Calculated properties

compound & space group & system & method & remark & result \\
\hline
Ti2N & P-3m1 & - & HSE12s & doubtful: the cell is unstable against strain in DFT & C$_{44}$ 51.21 GPa; Poisson's ratio (Voigt–Reuss–Hill average) 0.298; longitudinal sound speed in the polycrystalline material 8.230 km s⁻¹; transverse wave speed c$_{T}$ in a polycrystalline solid 4.413 km s⁻¹; Debye temperature from elastic constants 639.8 K \\
Hg2 S5 Zn3 & R3m & - & SevenNet-l3i5 (machine-learned potential) & - & C$_{44}$ 17.77 GPa; Poisson's ratio (Voigt–Reuss–Hill average) 0.347; longitudinal sound speed in the polycrystalline material 3.948 km s⁻¹; transverse wave speed c$_{T}$ in a polycrystalline solid 1.909 km s⁻¹; Debye temperature from elastic constants 225.2 K \\
O3 Te1 & R$\bar{3}$c & pressure: 6 GPa & PET-OMAD-S (machine-learned potential) & - & C$_{44}$ 147.8 GPa; Poisson's ratio (Voigt–Reuss–Hill average) 0.207; longitudinal sound speed in the polycrystalline material 6.202 km s⁻¹; transverse wave speed c$_{T}$ in a polycrystalline solid 3.769 km s⁻¹; Debye temperature from elastic constants 549.0 K \\
Al2 As7 In5 & R3m & - & DFT-PBEsol & - & C$_{44}$ 25.77 GPa; Poisson's ratio (Voigt–Reuss–Hill average) 0.288; Vickers hardness (empirical model) 4.415 GPa; longitudinal sound speed in the polycrystalline material 4.373 km s⁻¹; transverse wave speed c$_{T}$ in a polycrystalline solid 2.384 km s⁻¹; Debye temperature from elastic constants 265.3 K \\
Ge8 S3 Se1 Te4 & R$\bar{3}$m & - & DFT-PBEsol & - & C$_{44}$ 66.34 GPa; Poisson's ratio (Voigt–Reuss–Hill average) 0.208; longitudinal sound speed in the polycrystalline material 4.573 km s⁻¹; transverse wave speed c$_{T}$ in a polycrystalline solid 2.775 km s⁻¹; Debye temperature from elastic constants 322.9 K \\
N3 Sc4 & I4/mmm & - & SevenNet-0 (machine-learned potential) & - & C$_{44}$ 73.82 GPa; Poisson's ratio (Voigt–Reuss–Hill average) 0.284; longitudinal sound speed in the polycrystalline material 8.274 km s⁻¹; transverse wave speed c$_{T}$ in a polycrystalline solid 4.543 km s⁻¹; Debye temperature from elastic constants 637.2 K \\
Au1 Rh1 Zr2 & P4/mmm & - & DFT-r2SCAN & - & C$_{44}$ 52.99 GPa \\
Gd1 O1 Se2 Te1 & P4/nmm & - & SevenNet-l3i5 (machine-learned potential) & - & C$_{44}$ 13.76 GPa; Poisson's ratio (Voigt–Reuss–Hill average) 0.336; longitudinal sound speed in the polycrystalline material 3.639 km s⁻¹; transverse wave speed c$_{T}$ in a polycrystalline solid 1.808 km s⁻¹; Debye temperature from elastic constants 212.7 K \\
K3 O9 Sb1 Ta2 & P$\bar{3}$m1 & - & MACE-MPA-0 (machine-learned potential) & - & C$_{44}$ 125.0 GPa; Poisson's ratio (Voigt–Reuss–Hill average) 0.220; longitudinal sound speed in the polycrystalline material 7.023 km s⁻¹; transverse wave speed c$_{T}$ in a polycrystalline solid 4.206 km s⁻¹; Debye temperature from elastic constants 588.8 K \\
Mg5OTe4 & I-4m2 & - & MACE-MPA-0 (machine-learned potential) & - & C$_{44}$ 11.83 GPa; Poisson's ratio (Voigt–Reuss–Hill average) 0.343; longitudinal sound speed in the polycrystalline material 3.886 km s⁻¹; transverse wave speed c$_{T}$ in a polycrystalline solid 1.901 km s⁻¹; Debye temperature from elastic constants 209.1 K \\
Cd3Hg3S4Se2 & P3m1 & - & MACE-MPA-0 (machine-learned potential) & - & C$_{44}$ 11.67 GPa; Poisson's ratio (Voigt–Reuss–Hill average) 0.365; longitudinal sound speed in the polycrystalline material 3.231 km s⁻¹; transverse wave speed c$_{T}$ in a polycrystalline solid 1.488 km s⁻¹; Debye temperature from elastic constants 164.4 K \\
C1 N5 Nb5 V1 & P3m1 & - & PET-OMat-S (machine-learned potential) & - & C$_{44}$ 173.4 GPa; Poisson's ratio (Voigt–Reuss–Hill average) 0.236; longitudinal sound speed in the polycrystalline material 8.586 km s⁻¹; transverse wave speed c$_{T}$ in a polycrystalline solid 5.047 km s⁻¹; Debye temperature from elastic constants 752.8 K \\
PbMgSSe & R3m & - & PET-MAD-S 1.6 (machine-learned potential) & - & C$_{44}$ 38.68 GPa; Poisson's ratio (Voigt–Reuss–Hill average) 0.262; longitudinal sound speed in the polycrystalline material 4.111 km s⁻¹; transverse wave speed c$_{T}$ in a polycrystalline solid 2.333 km s⁻¹; Debye temperature from elastic constants 269.9 K \\
In3B2P2As3 & R3m & - & DFT-PBEsol & - & C$_{44}$ 31.11 GPa; Poisson's ratio (Voigt–Reuss–Hill average) 0.308; Vickers hardness (empirical model) 4.862 GPa; longitudinal sound speed in the polycrystalline material 4.740 km s⁻¹; transverse wave speed c$_{T}$ in a polycrystalline solid 2.498 km s⁻¹; Debye temperature from elastic constants 301.4 K \\
La1 Se6 Sr2 Ta1 & R$\bar{3}$ & - & PET-OMat-S (machine-learned potential) & - & C$_{44}$ 23.46 GPa; Poisson's ratio (Voigt–Reuss–Hill average) 0.322; longitudinal sound speed in the polycrystalline material 3.730 km s⁻¹; transverse wave speed c$_{T}$ in a polycrystalline solid 1.911 km s⁻¹; Debye temperature from elastic constants 204.0 K \\
InF3 & R-3c & - & PET-OMAD-S (machine-learned potential) & - & C$_{44}$ 33.84 GPa; highest zone-center phonon frequency of the computed cell 585.4 cm-1; Poisson's ratio (Voigt–Reuss–Hill average) 0.095; longitudinal sound speed in the polycrystalline material 3.115 km s⁻¹; transverse wave speed c$_{T}$ in a polycrystalline solid 2.084 km s⁻¹; Debye temperature from elastic constants 273.0 K \\
Bi2 Ca2 S1 Sr2 & I4/mmm & - & PET-MAD-S 1.6 (machine-learned potential) & - & C$_{44}$ 21.54 GPa; Poisson's ratio (Voigt–Reuss–Hill average) 0.196; longitudinal sound speed in the polycrystalline material 3.801 km s⁻¹; transverse wave speed c$_{T}$ in a polycrystalline solid 2.338 km s⁻¹; Debye temperature from elastic constants 236.1 K \\
Ca3Sr3As4P2 & P-62m & - & DFT-PBEsol & - & C$_{44}$ 31.21 GPa; Poisson's ratio (Voigt–Reuss–Hill average) 0.252; longitudinal sound speed in the polycrystalline material 4.744 km s⁻¹; transverse wave speed c$_{T}$ in a polycrystalline solid 2.731 km s⁻¹; Debye temperature from elastic constants 301.9 K \\
NbRuSi & P-6m2 & - & PET-OMAD-S (machine-learned potential) & - & C$_{44}$ 63.77 GPa; Poisson's ratio (Voigt–Reuss–Hill average) 0.337; longitudinal sound speed in the polycrystalline material 6.334 km s⁻¹; transverse wave speed c$_{T}$ in a polycrystalline solid 3.141 km s⁻¹; Debye temperature from elastic constants 430.2 K \\
Ag2 Co1 O2 S2 Sr2 & I4/mmm & - & MACE-MPA-0 (machine-learned potential) & - & C$_{44}$ 26.91 GPa; Poisson's ratio (Voigt–Reuss–Hill average) 0.272; longitudinal sound speed in the polycrystalline material 4.133 km s⁻¹; transverse wave speed c$_{T}$ in a polycrystalline solid 2.314 km s⁻¹; Debye temperature from elastic constants 294.4 K \\
Fe1 Ir2 Mn1 & I$\bar{4}$m2 & - & PET-OMat-S (machine-learned potential) & - & C$_{44}$ 220.4 GPa; Poisson's ratio (Voigt–Reuss–Hill average) 0.225; longitudinal sound speed in the polycrystalline material 5.634 km s⁻¹; transverse wave speed c$_{T}$ in a polycrystalline solid 3.356 km s⁻¹; Debye temperature from elastic constants 475.4 K \\
Ag1 Ga2 Hf3 & P4/mmm & - & PET-OMat-S (machine-learned potential) & - & C$_{44}$ 69.90 GPa; Poisson's ratio (Voigt–Reuss–Hill average) 0.343; longitudinal sound speed in the polycrystalline material 3.711 km s⁻¹; transverse wave speed c$_{T}$ in a polycrystalline solid 1.815 km s⁻¹; Debye temperature from elastic constants 228.6 K \\
Mg4 Na1 Sb3 & R$\bar{3}$m & - & PET-MAD-S 1.6+D3(BJ) (machine-learned potential) & - & C$_{44}$ 22.05 GPa; Poisson's ratio (Voigt–Reuss–Hill average) 0.210; longitudinal sound speed in the polycrystalline material 4.137 km s⁻¹; transverse wave speed c$_{T}$ in a polycrystalline solid 2.507 km s⁻¹; Debye temperature from elastic constants 274.3 K \\
Ag1 Al1 O4 Zn2 & I$\bar{4}$2m & - & SevenNet-l3i5+D3(BJ) (machine-learned potential) & - & C$_{44}$ 32.61 GPa; highest zone-center phonon frequency of the computed cell 712.7 cm-1; Poisson's ratio (Voigt–Reuss–Hill average) 0.396; longitudinal sound speed in the polycrystalline material 5.361 km s⁻¹; transverse wave speed c$_{T}$ in a polycrystalline solid 2.221 km s⁻¹; Debye temperature from elastic constants 323.7 K \\